Q: What does DFT-HSE06 give for Sb substituting for Te (site 3 of 4) in TiMo3Te8 in Pmm2 (1 in 16)?
A: The density of states within about 0.4 eV of the Fermi energy is 0.274 states/eV per atom.